Calculated properties

Calculations on Co2Ni3Si10 (Immm) (-3% uniaxial strain along [100]) with GGA-PBEsol yield a volume per atom of 12.5 A^3/atom.

With DFT-LDA, we obtain for Mg4CBr4 (I4/mmm) a volume per atom of 18.9 A^3/atom.

Calculations on AlB2N2P (P-6m2) (at 2 GPa) with DFT-LDA yield a volume per atom of 11.9 A^3/atom.

Calculations on ZrSSe (P3m1) with PET-OMat-S+D3(BJ) (machine-learned potential) yield a volume per atom of 23.2 A^3/atom.

Calculations on SbSeS (C2/m) (at 0.5 GPa) with PBE+D3(BJ) yield a volume per atom of 23.8 A^3/atom.

With GGA-PBE, we obtain for Mn3Co5 (Im-3m) a volume per atom of 11.6 A^3/atom.

With GGA-PBE, we obtain for Ta2CN (P3m1) (-2% biaxial strain in the (0001) plane) a volume per atom of 13.3 A^3/atom.

Calculations on Cs2NaInI6 (P4/mmm) with PET-OMAD-S (machine-learned potential) yield a volume per atom of 43.7 A^3/atom.

Calculations on In2NP (R3m) with MACE-MPA-0 (machine-learned potential) yield a volume per atom of 20.6 A^3/atom.

With GGA-PBE, we obtain for ScMnP (I41md) a volume per atom of 16.1 A^3/atom.

With GGA-PBEsol, we obtain for Mg3Zn2S5 (Immm) (-1% uniaxial strain along [010]) a volume per atom of 16.7 A^3/atom.

With PET-MAD-S 1.6 (machine-learned potential), we obtain for ordered AlP0.5Sb0.5 (R3m) a volume per atom of 24.8 A^3/atom.